Compound; Symmetry; Case; Functional; Result
Cu10Pt13Na10Cs2; C2/m; -; DFT (r2SCAN); Young's modulus 59 GPa
Mg2InVN4; I-42m; (114) surface; r2SCAN+rVV10; surface energy 2.17 J/m²